optB88-vdW gives InGaAlP3 (space group P3m1) (started as P3m1 (form 2)) (remark: doubtful: it includes the strain energy of another functional's geometry) an energy relative to the P3m1 (form 1) structure of -1.070 meV/atom.